Computed values

The reaction CoCp2 → C10H9Co* + H* (by C-H scission; CoCp2 = bis(cyclopentadienyl)cobalt) at a full inhibitor layer of acetylacetone (enol) (bound by Hacac → C5H7O2* + ½ H2; 2.5 per nm²) on bare Ru(0001) slab (1.57 nm² supercell) was studied in r²SCAN+rVV10 (remark: an unconfirmed saddle; the inhibitors move aside, over an unknown barrier), where its Bader atomic charge of the C atom taking part in the reaction, at the transition state equals -0.29 e and its Bader atomic charge of the H atom taking part in the reaction, at the transition state equals -0.02 e.